DFT results

compound; case; method; remark; stable charge with the Fermi level at the VBM of 4H-SiC [e]; stable charge with the Fermi level at the CBM of 4H-SiC [e]
V_Si near the 4H-SiC/SiO2 interface, SiO2 on both polar faces; 4H-SiC(0001) Si face against SiO2, interface 1, 5.8 Å into the 4H-SiC, 4 C nearest neighbours; HISS; "one site in one model; shallow levels aren't counted; the defect moves or rebonds away from this site"; 2; -3
an O vacancy near the interface of Al2O3 on 4H-SiC(0001); 2.2 Å into the amorphous Al2O3 from interface 2, the C face, (000-1), of 4H-SiC against Al2O3, at a site bonded to 3 Al; HISS; "one site in one model; shallow levels aren't counted; includes a wider rearrangement of the stack; a lower structure may be missing"; 2; 0.00